DFT results

2H-tungsten diselenide, substitutional cerium impurity at the tungsten site (Ce_W); r2SCAN+rVV10 (remark: this charge state isn't settled); Q_Bader(Ce), q = 0 1.57 e